Calculated properties

Formula	Space group	Case	Theory	Ionization potential (IP) [eV]
HfZrPtS6	-	neutral Hf-on-Pt antisite in a sheet, 36-atom cell	vdW-DF2	6.43
t-hafnium dioxide	-	(100) face, t$_{film}$ = 10.7 Å	PBE	5.66
alpha-potassium hydrogen fluoride	No. 140	(100) face, t$_{film}$ = 8.4 Å	PBE0@PBE	10.40
BeZnSe$_2$	No. 122	(110) face, t$_{film}$ = 3.9 Å	PBEsol+D3(BJ)	6.13
chromium silicon telluride	-	two-dimensional (2D) nanosheet	r2SCAN	5.25
Na$_2$PtH$_6$	No. 225	(110) face, t$_{film}$ = 10.2 Å	PBEsol	6.12
orthorhombic ZnSiN2	Pna21	(010) surface, 15.6 Å film	HSE06@PBE	7.11
SnMgO$_2$	No. 11	(010) face, t$_{film}$ = 3.5 Å	PBEsol	4.78